First-principles data

optB88-vdW predicts that Cu3Au-type PdCu3 has a density of states within about 0.4 eV of the Fermi energy of 0.374 states/eV per atom.

AM05 gives a Cu_{In}^× center in Cu2InO4 (space group I41/a) (28-atom simulation cell) a density of states within about 0.4 eV of the Fermi energy of 0.439 states/eV per atom.

r2SCAN predicts that In substituting for Mg (14-fold site) in Mg5PdAl (space group P4/mmm) (1 in 20) has a density of states within about 0.4 eV of the Fermi energy of 0.324 states/eV per atom.

PBEsol predicts that Ta6CrAlC4 (space group P-6m2) has a density of states within about 0.4 eV of the Fermi energy of 0.384 states/eV per atom.

HISS gives a Pb_{Pd} center in δ-Pd2Al3 (space group P-3m1) (8.33% Pb substitution) a density of states within about 0.4 eV of the Fermi energy of 0.157 states/eV per atom.

optB88-vdW predicts that Mn2Fe5Co (space group R3m) has a density of states within about 0.4 eV of the Fermi energy of 1.627 states/eV per atom.

r2SCAN predicts that a Ta_{Zr} center in CaZr2Pd9 (space group P4/mmm) (1/4 substitution) has a density of states within about 0.4 eV of the Fermi energy of 0.265 states/eV per atom.

PBEsol predicts that a V_{Pt}^× center (next to 3 Co, 7 Ni and 2 Pt) in Co2Pt3Ni4 (space group C2/m) (36-atom simulation cell) has a density of states within about 0.4 eV of the Fermi energy of 1.254 states/eV per atom, a spin polarisation near the Fermi level of -53.37 %, a net μ_spin per cell of 29.53 μ_B and a largest single-site spin moment (m_max) of 1.929 μ_B.